formula  symmetry  method  result
Fe₇Rh₂Ga  P4/mmm, tetragonal  DFT (PBEsol)  formation energy -0.11 eV per atom
AgMgGaTe₃(512̄) slab  Cm, monoclinic  r²SCAN+rVV10  specific surface energy 0.41 J/m²